1. MgSc2Se (space group R-3m): PET-OMat-S (machine-learned potential) incompressibility 51 GPa
2. CrMo3Fe16Rh4 (space group P-43m): MACE-MPA-0 (machine-learned potential) incompressibility 206 GPa
3. CoPt7 (space group Fm-3m): PET-OMat-S (machine-learned potential) incompressibility 222 GPa
4. CsSnF3 (space group Pnma): PBEsol (remark: doubtful: this method may have relaxed the cell to another structure than the given one) incompressibility 15 GPa